First-principles data

With r2SCAN, we obtain for a nearest-neighbor Ge_Si–Cl_i pair in diamond cubic silicon (net charge +1 e) (remark: such values missed their lab check; one k-point can split like atoms by about 0.3 eV; the frozen core may make Si's shifts 10 to 20% too large) an initial-state Si 2p binding-energy shift from the perfect crystal (one atom 3.6 Å from the defect's centre, the lower in value of 2 sorts there) of 0.25 eV, an initial-state Si 2p binding-energy shift from the perfect crystal (one atom 3.6 Å from the defect's centre, the higher in value of 2 sorts there) of 0.38 eV, an initial-state Si 2p binding-energy shift from the perfect crystal (one atom 3.7 Å from the defect's centre) of 0.35 eV, an initial-state Si 2p binding-energy shift from the perfect crystal (one atom 3.9 Å from the defect's centre) of 0.37 eV, an initial-state Si 2p binding-energy shift from the perfect crystal (one atom 4.3 Å from the defect's centre) of 0.37 eV and an initial-state Si 2p binding-energy shift from the perfect crystal (one atom 4.7 Å from the defect's centre, the lower in value of 2 sorts there) of 0.29 eV.